Computed values

Al$_{3}$Ca$_{8}$ (P$\bar{1}$, #2); DFT-r2SCAN; ħω_p: 1.72 eV; root-mean-square Fermi velocity: 3.24 ×10⁵ m/s; λ × ρ$_{0}$: 57.1 ×10⁻¹⁶ Ω m²; ω$_{p}$,min: 1.65 eV; largest principal plasma frequency: 1.78 eV; figure of merit ρλ along the optimal transport axis: 51.7 ×10⁻¹⁶ Ω m²
Ti2Co2Ir2ZnIn (P-4m2); DFT-r2SCAN; ħω_p: 3.72 eV; root-mean-square Fermi velocity: 5.09 ×10⁵ m/s; λ × ρ$_{0}$: 18.3 ×10⁻¹⁶ Ω m²; ω$_{p}$,min: 3.58 eV; largest principal plasma frequency: 3.79 eV; figure of merit ρλ along the optimal transport axis: 18.2 ×10⁻¹⁶ Ω m²
BiAu$_{2}$ (Fd$\bar{3}$m, #227); DFT-r2SCAN; ħω_p: 4.46 eV; root-mean-square Fermi velocity: 8.78 ×10⁵ m/s; λ × ρ$_{0}$: 22.8 ×10⁻¹⁶ Ω m²
Y2SbS (R-3m); r2SCAN+rVV10; ħω_p: 4.08 eV; root-mean-square Fermi velocity: 6.37 ×10⁵ m/s; λ × ρ$_{0}$: 19.5 ×10⁻¹⁶ Ω m²; ω$_{p}$,min: 3.92 eV; largest principal plasma frequency: 4.17 eV; figure of merit ρλ along the optimal transport axis: 19.0 ×10⁻¹⁶ Ω m²
In$_{5}$Mg (Cmmm, #65); DFT-r2SCAN; ħω_p: 8.05 eV; root-mean-square Fermi velocity: 12.4 ×10⁵ m/s; λ × ρ$_{0}$: 10.0 ×10⁻¹⁶ Ω m²; ω$_{p}$,min: 7.41 eV; largest principal plasma frequency: 8.46 eV; figure of merit ρλ along the optimal transport axis: 9.46 ×10⁻¹⁶ Ω m²
BiSnLa (Cmcm, #63); r2SCAN+rVV10; ħω_p: 4.65 eV; root-mean-square Fermi velocity: 9.16 ×10⁵ m/s; λ × ρ$_{0}$: 22.8 ×10⁻¹⁶ Ω m²; ω$_{p}$,min: 1.86 eV; largest principal plasma frequency: 5.80 eV; figure of merit ρλ along the optimal transport axis: 15.8 ×10⁻¹⁶ Ω m²
V$_{2}$GaMn$_{2}$Se$_{8}$ (Imm2, #44); DFT-r2SCAN; ħω_p: 0.62 eV; root-mean-square Fermi velocity: 1.21 ×10⁵ m/s; λ × ρ$_{0}$: 173 ×10⁻¹⁶ Ω m²; ω$_{p}$,min: 0.48 eV; largest principal plasma frequency: 0.81 eV; figure of merit ρλ along the optimal transport axis: 107 ×10⁻¹⁶ Ω m²
PtLa$_{2}$Te (R3m, #160); r2SCAN+rVV10; ħω_p: 1.53 eV; root-mean-square Fermi velocity: 3.30 ×10⁵ m/s; λ × ρ$_{0}$: 73.1 ×10⁻¹⁶ Ω m²; ω$_{p}$,min: 0.94 eV; largest principal plasma frequency: 1.75 eV; figure of merit ρλ along the optimal transport axis: 56.9 ×10⁻¹⁶ Ω m²
RuSrGe (P4/nmm, #129); r2SCAN+rVV10; ħω_p: 1.31 eV; root-mean-square Fermi velocity: 2.53 ×10⁵ m/s; λ × ρ$_{0}$: 75.4 ×10⁻¹⁶ Ω m²; ω$_{p}$,min: 0.75 eV; largest principal plasma frequency: 1.51 eV; figure of merit ρλ along the optimal transport axis: 58.0 ×10⁻¹⁶ Ω m²
CuZn2MnSe4 (I-42m); DFT-r2SCAN; ħω_p: 2.37 eV; root-mean-square Fermi velocity: 3.70 ×10⁵ m/s; λ × ρ$_{0}$: 35.8 ×10⁻¹⁶ Ω m²; ω$_{p}$,min: 1.90 eV; largest principal plasma frequency: 2.58 eV; figure of merit ρλ along the optimal transport axis: 30.8 ×10⁻¹⁶ Ω m²
Mg2Ir5AlP2 (P4/mbm); DFT-r2SCAN; ħω_p: 5.04 eV; root-mean-square Fermi velocity: 7.70 ×10⁵ m/s; λ × ρ$_{0}$: 15.6 ×10⁻¹⁶ Ω m²; ω$_{p}$,min: 2.90 eV; largest principal plasma frequency: 7.72 eV; figure of merit ρλ along the optimal transport axis: 6.97 ×10⁻¹⁶ Ω m²
SnGaZr$_{4}$N$_{2}$ (P$\bar{6}$m2, #187); DFT-r2SCAN; ħω_p: 4.48 eV; root-mean-square Fermi velocity: 5.51 ×10⁵ m/s; λ × ρ$_{0}$: 14.4 ×10⁻¹⁶ Ω m²; ω$_{p}$,min: 3.06 eV; largest principal plasma frequency: 5.04 eV; figure of merit ρλ along the optimal transport axis: 12.1 ×10⁻¹⁶ Ω m²
LaMg2PtIn (I4mm); DFT-r2SCAN; ħω_p: 4.95 eV; root-mean-square Fermi velocity: 6.66 ×10⁵ m/s; λ × ρ$_{0}$: 13.8 ×10⁻¹⁶ Ω m²; ω$_{p}$,min: 3.59 eV; largest principal plasma frequency: 5.51 eV; figure of merit ρλ along the optimal transport axis: 11.2 ×10⁻¹⁶ Ω m²
Ca2RhPd3Ga4 (P-4m2); DFT-r2SCAN; ħω_p: 4.56 eV; root-mean-square Fermi velocity: 6.25 ×10⁵ m/s; λ × ρ$_{0}$: 15.7 ×10⁻¹⁶ Ω m²; ω$_{p}$,min: 4.20 eV; largest principal plasma frequency: 4.74 eV; figure of merit ρλ along the optimal transport axis: 14.1 ×10⁻¹⁶ Ω m²
Cu$_{3}$ZrSc$_{2}$ (P4/mmm, #123); DFT-r2SCAN; ħω_p: 3.93 eV; root-mean-square Fermi velocity: 4.00 ×10⁵ m/s; λ × ρ$_{0}$: 13.6 ×10⁻¹⁶ Ω m²; ω$_{p}$,min: 2.86 eV; largest principal plasma frequency: 4.37 eV; figure of merit ρλ along the optimal transport axis: 11.2 ×10⁻¹⁶ Ω m²
MnTi$_{6}$As$_{2}$ (P$\bar{6}$2m, #189); DFT-r2SCAN; ħω_p: 2.50 eV; root-mean-square Fermi velocity: 2.44 ×10⁵ m/s; λ × ρ$_{0}$: 21.3 ×10⁻¹⁶ Ω m²; ω$_{p}$,min: 1.67 eV; largest principal plasma frequency: 3.63 eV; figure of merit ρλ along the optimal transport axis: 10.6 ×10⁻¹⁶ Ω m²
PdRh$_{2}$Ca$_{6}$ (Immm, #71); DFT-r2SCAN; ħω_p: 2.44 eV; root-mean-square Fermi velocity: 3.55 ×10⁵ m/s; λ × ρ$_{0}$: 31.5 ×10⁻¹⁶ Ω m²; ω$_{p}$,min: 2.37 eV; largest principal plasma frequency: 2.47 eV; figure of merit ρλ along the optimal transport axis: 30.5 ×10⁻¹⁶ Ω m²
In$_{3}$Hg$_{2}$AuLi$_{3}$ (P$\bar{6}$2m, #189); DFT-r2SCAN; ħω_p: 5.40 eV; root-mean-square Fermi velocity: 8.12 ×10⁵ m/s; λ × ρ$_{0}$: 14.8 ×10⁻¹⁶ Ω m²; ω$_{p}$,min: 5.28 eV; largest principal plasma frequency: 5.47 eV; figure of merit ρλ along the optimal transport axis: 14.8 ×10⁻¹⁶ Ω m²
AlCuCaBa (R3m, #160); r2SCAN+rVV10; ħω_p: 3.11 eV; root-mean-square Fermi velocity: 3.67 ×10⁵ m/s; λ × ρ$_{0}$: 22.0 ×10⁻¹⁶ Ω m²; ω$_{p}$,min: 2.06 eV; largest principal plasma frequency: 3.52 eV; figure of merit ρλ along the optimal transport axis: 18.0 ×10⁻¹⁶ Ω m²
PtNiO$_{4}$ (Cmmm, #65); r2SCAN+U; ħω_p: 0.47 eV; root-mean-square Fermi velocity: 1.02 ×10⁵ m/s; λ × ρ$_{0}$: 253 ×10⁻¹⁶ Ω m²; ω$_{p}$,min: 0.23 eV; largest principal plasma frequency: 0.70 eV; figure of merit ρλ along the optimal transport axis: 127 ×10⁻¹⁶ Ω m²
Ba2AgZnN (P21/m); r2SCAN+rVV10; ħω_p: 2.46 eV; root-mean-square Fermi velocity: 3.39 ×10⁵ m/s; λ × ρ$_{0}$: 31.0 ×10⁻¹⁶ Ω m²; ω$_{p}$,min: 1.48 eV; largest principal plasma frequency: 3.05 eV; figure of merit ρλ along the optimal transport axis: 24.4 ×10⁻¹⁶ Ω m²
YMnGe3 (P63/mmc); DFT-r2SCAN; ħω_p: 3.58 eV; root-mean-square Fermi velocity: 4.74 ×10⁵ m/s; λ × ρ$_{0}$: 20.5 ×10⁻¹⁶ Ω m²; ω$_{p}$,min: 3.16 eV; largest principal plasma frequency: 4.30 eV; figure of merit ρλ along the optimal transport axis: 14.7 ×10⁻¹⁶ Ω m²
NiMnZrSi$_{2}$ (I$\bar{4}$m2, #119); DFT-r2SCAN; ħω_p: 1.93 eV; root-mean-square Fermi velocity: 2.06 ×10⁵ m/s; λ × ρ$_{0}$: 29.4 ×10⁻¹⁶ Ω m²; ω$_{p}$,min: 1.76 eV; largest principal plasma frequency: 2.25 eV; figure of merit ρλ along the optimal transport axis: 23.9 ×10⁻¹⁶ Ω m²
PdPt2Ag4 (R-3m); DFT-r2SCAN; ħω_p: 6.65 eV; root-mean-square Fermi velocity: 8.32 ×10⁵ m/s; λ × ρ$_{0}$: 9.53 ×10⁻¹⁶ Ω m²; ω$_{p}$,min: 4.76 eV; largest principal plasma frequency: 7.42 eV; figure of merit ρλ along the optimal transport axis: 7.56 ×10⁻¹⁶ Ω m²
AuGeS (Pca2$_{1}$, #29); DFT-r2SCAN; ħω_p: 2.83 eV; root-mean-square Fermi velocity: 4.58 ×10⁵ m/s; λ × ρ$_{0}$: 30.7 ×10⁻¹⁶ Ω m²; ω$_{p}$,min: 2.27 eV; largest principal plasma frequency: 3.52 eV; figure of merit ρλ along the optimal transport axis: 21.3 ×10⁻¹⁶ Ω m²
La2IrCu3Ga4 (P-4m2); DFT-r2SCAN; ħω_p: 3.94 eV; root-mean-square Fermi velocity: 4.37 ×10⁵ m/s; λ × ρ$_{0}$: 14.9 ×10⁻¹⁶ Ω m²; ω$_{p}$,min: 2.59 eV; largest principal plasma frequency: 4.46 eV; figure of merit ρλ along the optimal transport axis: 11.8 ×10⁻¹⁶ Ω m²
BiPd$_{5}$ (Cmme, #67); DFT-r2SCAN; ħω_p: 3.78 eV; root-mean-square Fermi velocity: 4.01 ×10⁵ m/s; λ × ρ$_{0}$: 15.2 ×10⁻¹⁶ Ω m²; ω$_{p}$,min: 3.57 eV; largest principal plasma frequency: 4.13 eV; figure of merit ρλ along the optimal transport axis: 13.0 ×10⁻¹⁶ Ω m²
Mn$_{3}$ScGe$_{2}$ (P6$_{3}$/mmc, #194); DFT-r2SCAN; ħω_p: 3.10 eV; root-mean-square Fermi velocity: 3.25 ×10⁵ m/s; λ × ρ$_{0}$: 18.3 ×10⁻¹⁶ Ω m²; ω$_{p}$,min: 2.86 eV; largest principal plasma frequency: 3.54 eV; figure of merit ρλ along the optimal transport axis: 15.7 ×10⁻¹⁶ Ω m²
PtRu$_{5}$Sc$_{6}$ (Immm, #71); DFT-r2SCAN; ħω_p: 6.17 eV; root-mean-square Fermi velocity: 6.84 ×10⁵ m/s; λ × ρ$_{0}$: 9.28 ×10⁻¹⁶ Ω m²; ω$_{p}$,min: 5.74 eV; largest principal plasma frequency: 6.65 eV; figure of merit ρλ along the optimal transport axis: 8.08 ×10⁻¹⁶ Ω m²
Al$_{4}$ZnPd$_{5}$ (P4/mmm, #123); DFT-r2SCAN; ħω_p: 7.43 eV; root-mean-square Fermi velocity: 9.78 ×10⁵ m/s; λ × ρ$_{0}$: 8.87 ×10⁻¹⁶ Ω m²; ω$_{p}$,min: 7.17 eV; largest principal plasma frequency: 7.55 eV; figure of merit ρλ along the optimal transport axis: 8.43 ×10⁻¹⁶ Ω m²
GaIr$_{2}$Ni$_{8}$ (C2/m, #12); DFT-r2SCAN; ħω_p: 3.19 eV; root-mean-square Fermi velocity: 2.10 ×10⁵ m/s; λ × ρ$_{0}$: 12.7 ×10⁻¹⁶ Ω m²; ω$_{p}$,min: 2.87 eV; largest principal plasma frequency: 3.47 eV; figure of merit ρλ along the optimal transport axis: 10.5 ×10⁻¹⁶ Ω m²
Zn$_{3}$ZrSc (Cmcm, #63); DFT-r2SCAN; ħω_p: 3.28 eV; root-mean-square Fermi velocity: 3.08 ×10⁵ m/s; λ × ρ$_{0}$: 15.9 ×10⁻¹⁶ Ω m²; ω$_{p}$,min: 1.83 eV; largest principal plasma frequency: 4.43 eV; figure of merit ρλ along the optimal transport axis: 9.90 ×10⁻¹⁶ Ω m²